DFT (r2SCAN) run on BaLaAl (Cmcm) finished: formation energy per atom = -0.2 eV atom⁻¹
r²SCAN+rVV10 run on Zr5As2Te4 (R-3m) finished: formation energy per atom = -1.2 eV atom⁻¹
DFT (r2SCAN) run on SnP4O11 (P21/c) finished: formation energy per atom = -2.1 eV atom⁻¹
DFT (r2SCAN) run on VCu5Al2 (P4/mmm) finished: formation energy per atom = -0.1 eV atom⁻¹
r²SCAN+rVV10 run on CsRb3Na2I6 (C2/m) finished: formation energy per atom = -1.6 eV atom⁻¹
r²SCAN+rVV10 run on Ba3(SH)4S (P-3m1) finished: formation energy per atom = -1.3 eV atom⁻¹
r²SCAN+U run on Rb3V2F7 (I4/mmm) finished: formation energy per atom = -3.1 eV atom⁻¹
DFT (r2SCAN) run on TiVMoMn (F-43m) finished: formation energy per atom = -0.1 eV atom⁻¹